Calculated properties

orthorhombic Li2FeO3 (lithium iron oxide) [Immm]; r²SCAN+U; magnetic moment 0.0 μB/atom
tetragonal Na2BaBiH (sodium barium bismuth hydride) [P4/mmm]; r2SCAN; magnetic moment 0.0 μB/atom
tetragonal intermetallic LiBi3 [P4/mmm]; r²SCAN+rVV10; magnetic moment 0.0 μB/atom
TaMo2S6 [P3m1]; r2SCAN (remark: the magnetic order is undecided); magnetic moment 0.1 μB/atom